formula  space group  case  functional  result
WNbS$_4$  P-6m2  +1% isotropic strain within the (0001) plane  PBE+D3(BJ)  strain normal to the (0001) plane -0.202 %
InHgO  Cmme  at a pressure of 9 GPa  PBEsol  density of states within about 0.4 eV of the Fermi level 0.363 states/eV per atom
WPt  P4/mmm  ε_[110] = -1.5%, uniaxial  optB88-vdW  density of states within about 0.2 eV of the Fermi level 0.723 states/eV per atom; mean Fermi velocity 4.594 10⁵ m/s; energy relative to the unstrained cell 2.297 meV/atom; uniaxial stress, positive in tension -3.009 GPa
Cd$_6$S$_3$Se$_2$Te  Cm  ε_[010] = +0.8%, uniaxial  PBEsol  longest distance from Te to its first shell of neighbours 2.789 Å; mean transverse strain -0.289 %